Computed values

Li4Cr2TcO7 [P1] / r2SCAN+rVV10 (remark: the magnetic order is undecided) / net spin moment 0.2 μ_B/atom
Cs₄NaAu₅ [Amm2] / HSE06 / calculated energy gap 0.3 eV
Rb₂MgHfS₄ [C2] / HSEsol / mean atomic volume 31 A^3/atom
double perovskite Sr₂FeOsO₆, double counting: following, kelvin: 600 / PBEsol+DMFT at 600 K, paramagnetic / largest long-lived local moment of the paramagnet along a single axis from dynamical mean-field theory 4.6 Bohr magnetons / maximum DMFT instantaneous local moment √⟨m_z²⟩ 4.67 Bohr magnetons
Mn₃FeIr₆ [P4/mmm] / r²SCAN / maximum on-site magnetic moment 3.44 Bohr magnetons / magnetic polarization J 0.00 T / abs(P(E_F)) 0.0 % / min(E_non-FM) − E_FM -301.2 meV per magnetic atom
KSi₂N₃ [P2₁/c] / r2SCAN+rVV10 / density 3.23 g/cm³ / decomposition energy ΔE_d (compound minus competing phases) 130 meV atom⁻¹ / energy of cohesion 5.22 eV per atom
TaNbTc2 [Fm-3m] / r²SCAN / density 12.20 g/cm³ / decomposition energy ΔE_d (compound minus competing phases) 1 meV atom⁻¹ / energy of cohesion 7.23 eV per atom / DOS(E_F) 0.28 per eV per atom
Cs₂TlCl₆ [Fm3̄m] / HSE06 / calculated energy gap 0.0 eV
Ho₃Mg₃RhGa₂H [Amm2] / r²SCAN / formation energy from the elements -0.6 eV per atom
YFe₂Co₃ [P6/mmm], double counting: fixed, kelvin: 600 / PBEsol+DMFT at 600 K with a fixed double counting, paramagnetic / DMFT gap in the paramagnetic phase 0.0 eV / largest long-lived local moment of the paramagnet along a single axis from dynamical mean-field theory 2.0 Bohr magnetons / maximum DMFT instantaneous local moment √⟨m_z²⟩ 2.44 Bohr magnetons
MnSn₂ [I4/mcm] / r²SCAN / maximum on-site magnetic moment 3.58 Bohr magnetons / magnetic polarization J 0.00 T / abs(P(E_F)) 0.0 % / min(E_non-FM) − E_FM -77.6 meV per magnetic atom; vs expt.: ordered moment 2.36 μB (CuAl2 (C16) type, for Mn, 77 K, neutron diffraction)
VOF [Cmmm] / r2SCAN+rVV10 (remark: the magnetic order is undecided) / net spin moment 0.7 μ_B/atom
Ti₂MoGe₆ [C222] / the RPA on formation and cohesion (on PBEsol's orbitals) / E_coh (RPA) 4.47 eV per atom
Hf₄Nb₂O₁₃ [P1] / r2SCAN+rVV10 / net spin moment 0.0 μ_B/atom
RbBeSb [C2/m] / r2SCAN+rVV10 / formation energy from the elements -0.3 eV per atom
LuBiSe₃ [Cmc2₁] / vdW-DF3-opt2 / calculated energy gap 1.4 eV
HgPt2I6 [I4/mcm] / r2SCAN+rVV10 / mean atomic volume 41 A^3/atom
double perovskite Cs₂NaBiCl₆ / r²SCAN / shear modulus μ 12 GPa / tensile modulus 29 GPa
Mo₂GaC MAX phase [P6₃/mmc], compare: mixture / LDA / LDA equilibrium volume 12.76 A^3/atom / LDA formation energy -0.194 eV per atom
Li₂GeO₃ [P2₁/c] / r²SCAN / net spin moment 0.0 μ_B/atom
K₂PtBr₆ [P2₁/c] / HSE06 / calculated smallest direct gap 2.35 eV
GdZnSi [I-4m2] / r²SCAN / shear modulus μ 65 GPa / tensile modulus 157 GPa
KNa₃FeO₃ [Cmc2₁] / r²SCAN / maximum on-site magnetic moment 3.13 Bohr magnetons / magnetic polarization J 0.00 T / min(E_non-FM) − E_FM -22 meV per magnetic atom
LiMgNb₂B₆ [R3m], non-spin-polarized / r²SCAN / formation energy from the elements -0.5 eV per atom